DFT results

According to r2SCAN+rVV10, a surface Zn atom (bonded to 3 O, and to Cl of the adsorbate; 1.7 Å below the adsorbate-free surface's top heavy atom) beside reacted SiHCl3 (split into Cl2HSi (on O and Zn) and Cl (on Ga)) on clean amorphous InGaZnO4 surface (at a coverage of 0.86/nm²) (remark: one small patch, and a learned potential made the glass; other products may be lower) has a minimum Zn–O bond length of 1.88 Å, a d_max(Zn–O) of 1.99 Å and a bond length between surface Zn and adsorbate Cl of 2.42 Å.
At the r2SCAN+rVV10 level, a surface Zn atom (bonded to 3 O, and to F of the adsorbate; 1.5 Å below the adsorbate-free surface's top heavy atom) beside the adsorbed product of the step O-H* + WF6 → O-WF5* + HF on hydroxylated wurtzite ZnO(0001), with 5.6 bridging OH per nm² (coverage 0.92 per nm²) (remark: the slab has an unscreened polarization field; the product may have lower forms) shows a minimum Zn–O bond length of 1.91 Å, a d_max(Zn–O) of 1.96 Å and a bond length between surface Zn and adsorbate F of 1.99 Å.